First-principles data

Na2PtI6 (R-3) by rVV10 => C13 13.41 GPa, C33 25.10 GPa, C44 10.16 GPa, Poisson's ratio (Hill) 0.308